Simulation summary

NiPd$_{3}$Fe$_{2}$ (C2/m), (100) surface, thickness t = 7.9 Å
functional: r2SCAN
work function φ: 4.1 eV

Zn$_{2}$Ba$_{2}$O$_{2}$SeTe (P3m1), N on the Se site, 1 out of 4
functional: PET-OMat-S (machine-learned potential)
ΔE$_{sub}$: 3.0 eV

purple plague (AuAl2) (Fm-3m), Mo substituting for Au, 6.25% Mo
functional: rMS-RPBEl
electronic density of states near the Fermi level (within about 0.4 eV): 0.379 states/eV per atom

Ga$_{3}$PtSr (I4mm), (100) surface, thickness t = 13.1 Å
functional: PBEsol
remark: doubtful
electronic density of states near the Fermi level (within about 0.2 eV): 0.456 states/eV per atom